Computed values

PBE+U gives Ni3SO6 (space group R-3) a cell length a of 8.225 Å and a cell length c of 9.871 Å.
PBE predicts that Ir2Cu3Al3 (space group P-6m2) has a cell length a of 4.219 Å, a cell length c of 7.692 Å, a crystal density of 9.188 g cm⁻³, an average nearest-neighbour interatomic distance of 2.472 Å, a minimum first-shell distance around Al of 2.436 Å and a longest Al–neighbour distance in the first coordination sphere of 2.777 Å.
Experiment gives unstrained Si3N4 (β, P63/m) a density of 3.1 g/cm³ (ceramic, hot-pressed). PBEsol gives willemite-II silicon nitride (+1% axial strain in the [111] direction) a cell length a of 6.469 Å, a crystal density of 3.443 g cm⁻³, an average nearest-neighbour interatomic distance of 1.748 Å, a minimum first-shell distance around N of 1.747 Å, a longest N–neighbour distance in the first coordination sphere of 1.754 Å and an average transverse strain of -0.182 %.
PBE+D3(BJ) predicts that trigonal SnReS2Se2 (space group P3m1, #156) (-2% axial strain in the [11-20] direction) has a cell length a of 3.503 Å, a cell length c of 11.95 Å, a crystal density of 7.009 g cm⁻³, an average nearest-neighbour interatomic distance of 2.519 Å, a minimum first-shell distance around Sn of 2.544 Å and a longest Sn–neighbour distance in the first coordination sphere of 2.733 Å.
r2SCAN gives orthorhombic Hf2Ni3Si4 (space group Cmce, #64) a cell length a of 5.147 Å, a lattice parameter b of 13.57 Å, a cell length c of 6.822 Å, a crystal density of 8.999 g cm⁻³, an average nearest-neighbour interatomic distance of 2.401 Å and a minimum first-shell distance around Ni of 2.273 Å.
PBE gives Cd3Cu3P4 (space group P-42m) (at 4 GPa) a cell length a of 5.770 Å, a cell length c of 5.656 Å, a crystal density of 5.748 g cm⁻³, an average nearest-neighbour interatomic distance of 2.426 Å, a minimum first-shell distance around Cu of 2.325 Å and a longest Cu–neighbour distance in the first coordination sphere of 2.331 Å.
As measured, ZnGeP2 (I-42d) has a = 5.465, c = 10.708 Å (chalcopyrite, single crystal) and a density of 4.146 g/cm³ (single crystal). PBEsol predicts that chalcopyrite ZGP (space group I-42d, #122) has a cell length a of 5.426 Å, a cell length c of 10.71 Å, a crystal density of 4.213 g cm⁻³, an average nearest-neighbour interatomic distance of 2.336 Å, a minimum first-shell distance around Ge of 2.332 Å and a longest Ge–neighbour distance in the first coordination sphere of 2.332 Å.
PBE gives LiRh3 (space group Imm2) (-1.6% biaxial strain in the (100) plane) a cell length a of 2.707 Å, a lattice parameter b of 8.513 Å, a cell length c of 4.605 Å, a crystal density of 9.879 g cm⁻³, an average nearest-neighbour interatomic distance of 2.577 Å and a minimum first-shell distance around Rh of 2.567 Å.